Computed values

C6H6TlIO2 (space group P-1), on the lattice of C6H6AlIO2 by HSE03 => calculated band gap Eg 3.58 eV
K3SbO4 (space group P-43n), -3% biaxial strain in the (001) plane by DFT (PBEsol) => calculated band gap Eg 2.70 eV
WRhNi2 (space group P4/mmm) by HSE06 hybrid DFT => calculated band gap Eg 0.00 eV
Pb7 Se4 Sn1 Te4 (space group Pm, monoclinic), (010)-plane biaxial strain: -2.4%, cell clamped out of plane by HSE06 hybrid DFT => calculated band gap Eg 0.41 eV